Calculated properties

thermal ALD of RuAl on Al-terminated RuAl(100) from [RuCl2(CO)3]2, then AlCl3, then H2, doses: 10 Pa for 2 s then 100 Pa for 10 s then 100 Pa for 10 s, with 5 s purges; a mean-field microkinetic model on r2SCAN+rVV10//rev-vdW-DF2 (worse than guessing on published processes) (remark: this model missed its lab check; growth from the precursor alone may be false; the model has no sink for the precursor's carbon, so any that stays limits growth; self-limited growth, off the film's composition; not yet steady); net Al growth per cycle (400 °C): 0.00 atoms/nm²; net Ru growth per cycle (400 °C): 0.60 atoms/nm²
thermally activated (plasma-free) ALD of Al3Ta on Al3Ta(110) with Al termination, exposures in the order TaCl5, Al(CH3)2Cl, H2, doses: 10 Pa for 2 s then 100 Pa for 10 s then 100 Pa for 10 s, with 5 s purges; a mean-field microkinetic model on RPBE//rev-vdW-DF2 (worse than guessing on published processes) (remark: this model missed its lab check; saturation is unsure, as dense layers rebuild the surface; self-limited growth, off the film's composition; the amount may depend on the film's assumed reach); net Al growth per cycle (300 °C): 4.2 atoms/nm²; net Ta growth per cycle (300 °C): 3.1 atoms/nm²
thermal ALD of CuAl2 on Al-terminated θ-CuAl2(001) from Cu(acac)2, then Al(C2H5)3, doses: 10 Pa for 2 s then 100 Pa for 10 s, with 5 s purges, acac: acetylacetonate; a mean-field microkinetic model on rev-vdW-DF2 (worse than guessing on published processes) (remark: this model missed its lab check; the precursor already loosens a ligand as it lands; the model has no sink for the precursor's carbon, so any that stays limits growth; saturation is unsure, as dense layers rebuild the surface; no growth of CuAl2, with solid Al2O3 favoured; that may be false, as this functional puts deposition too far uphill; not yet steady); net Al growth per cycle (100 °C): 0.00 atoms/nm²; net Cu growth per cycle (100 °C): 0.00 atoms/nm²
thermal ALD of CoAl on Al/Co-terminated CoAl(110) from Co(EtCp)2, then Al(CH3)3, then H2, doses: 10 Pa for 2 s then 100 Pa for 10 s then 100 Pa for 10 s, with 5 s purges; a mean-field microkinetic model on rev-vdW-DF2 (worse than guessing on published processes) (remark: this model missed its lab check; the model has no sink for the precursor's carbon, so any that stays limits growth; no growth of CoAl, with solid Al4C3 favoured; that may be false, as this functional puts deposition too far uphill; not yet steady); net Al growth per cycle (300 °C): 0.24 atoms/nm²; net Co growth per cycle (300 °C): 0.00 atoms/nm²
thermal atomic layer deposition of IrAl from Ir(CH2CHCH2)(CO)3, followed by Al(CH3)2Cl and then H2, on the mixed Al/Ir-terminated IrAl(110) surface, doses: 10 Pa for 2 s then 100 Pa for 10 s then 100 Pa for 10 s, with 5 s purges; a mean-field microkinetic model on optB88-vdW//rev-vdW-DF2 (worse than guessing on published processes) (remark: this model missed its lab check; growth from the precursor alone may be false; the model has no sink for the precursor's carbon, so any that stays limits growth; no growth of IrAl; that may be false, as this functional puts deposition too far uphill; not yet steady); net Al growth per cycle (100 °C): 0.00 atoms/nm²; net Ir growth per cycle (100 °C): 0.070 atoms/nm²
thermal ALD of NiAl on Al/Ni-terminated NiAl(110) from NiCp(NO), then Al(CH3CH(CH2)CH3)3, doses: 10 Pa for 2 s then 100 Pa for 10 s, with 5 s purges; a mean-field microkinetic model on rev-vdW-DF2 (worse than guessing on published processes) (remark: this model missed its lab check; the model has no sink for the precursor's carbon, so any that stays limits growth; no growth of NiAl, with solid AlN favoured; that may be false, as this functional puts deposition too far uphill; the co-reactant alone keeps depositing its own metal; not yet steady); net Al growth per cycle (300 °C): 0.0065 atoms/nm²; net Ni growth per cycle (300 °C): 0.00 atoms/nm²
TiCl4/AlH(CH3)2 thermal ALD process for TiAl on Al-terminated γ-TiAl(110), doses: 10 Pa for 2 s then 100 Pa for 10 s, with 5 s purges; a mean-field microkinetic model on optB88-vdW//rev-vdW-DF2 (worse than guessing on published processes) (remark: this model missed its lab check; some by-products' volatility is assumed; saturation is unsure, as dense layers rebuild the surface; self-limited growth, off the film's composition, with solid TiC favoured; the amount may depend on the film's assumed reach; the outcome rests on a by-product's vapour pressure, which is very unsure); net Al growth per cycle (300 °C): 14 atoms/nm²; net Ti growth per cycle (300 °C): 4.6 atoms/nm²
thermal ALD of Al3Ti on Al-terminated Al3Ti(110) from TiCpCl3, then AlH3(N(CH3)3), doses: 10 Pa for 2 s then 100 Pa for 10 s, with 5 s purges; a mean-field microkinetic model on r2SCAN+rVV10//rev-vdW-DF2 (worse than guessing on published processes) (remark: this model missed its lab check; the model has no sink for the precursor's carbon, so any that stays limits growth; the cycles deposit an excess of the co-reactant's metal, with solid Al4C3 favoured; the co-reactant alone keeps depositing its own metal); net Al growth per cycle (100 °C): 11000 atoms/nm²; net Ti growth per cycle (100 °C): 0.00 atoms/nm²
thermal ALD of RhAl on Al/Rh-terminated RhAl(110) from Rh(Me-amd)(CO)2, then Al(N(CH3)2)3, then H2, doses: 10 Pa for 2 s then 100 Pa for 10 s then 100 Pa for 10 s, with 5 s purges, Me-amd: N,N'-dimethylacetamidinate; a mean-field microkinetic model on rev-vdW-DF2 (worse than guessing on published processes) (remark: this model missed its lab check; growth from the precursor alone may be false; the precursor already loosens a ligand as it lands; the model has no sink for the precursor's carbon, so any that stays limits growth; by-products leave only because the model's crowding weakens their binding; unlimited, CVD-like growth from an endless supply of gas, off the film's composition, with solid C favoured; may be a numerical spike); net Al growth per cycle (100 °C): 0.021 atoms/nm²; net Rh growth per cycle (100 °C): 2.0 atoms/nm²
thermal ALD of Al3Sc on Al/Sc-terminated Al3Sc(111) from Sc(N(CH3)2)3, then AlH3(N(CH3)3), doses: 10 Pa for 2 s then 100 Pa for 10 s, with 5 s purges; a mean-field microkinetic model on RPBE//rev-vdW-DF2 (worse than guessing on published processes) (remark: this model missed its lab check; growth from the precursor alone may be false; the model has no sink for the precursor's carbon, so any that stays limits growth; saturation is unsure, as dense layers rebuild the surface; the cycles deposit an excess of the co-reactant's metal; the co-reactant alone keeps depositing its own metal); net Al growth per cycle (100 °C): 19000 atoms/nm²; net Sc growth per cycle (100 °C): 0.013 atoms/nm²